Zr2Co2Au (space group P4/mbm), Co_Zr (q = 0) defect, 30 atoms per supercell / AM05 / mean density of states in a window of roughly ±0.4 eV centred on EF 1.012 states/eV per atom / near-EF spin polarization -7.52 % / net μ_spin per cell 2.497 μ_B / max. atomic spin moment ms 1.432 μ_B
TaVMoC2 (space group R3m), Mo_V (q = 0) defect, 35 atoms per supercell / r²SCAN+SOC / mean density of states in a window of roughly ±0.4 eV centred on EF 0.579 states/eV per atom
AuSnSb (space group F-43m), Ge_Sb defect, site fraction 1/8 / HSE06 / mean density of states in a window of roughly ±0.4 eV centred on EF 0.353 states/eV per atom
Ta4GaSe4S4 (space group F-43m) / HSE06 / calculated VBM–CBM gap 0.00 eV